Calculations on C₁₈H₁₈N₄O₄ (P1̄, #2) with r²SCAN+rVV10 yield an electron effective mass at 31° from [11̄1] of 5.0 mₑ, an effective electron mass along a direction 7° from [010] of 8.8 mₑ and an electron effective mass at 8° from [101̄] of 11 mₑ. Calculations on Cl4 Na6 O1 (R3̄c, #167) with r2SCAN meta-GGA yield a minimum sodium–oxygen bond distance d_min of 2.23 Å and a minimum sodium–chlorine bond distance d_min of 2.72 Å.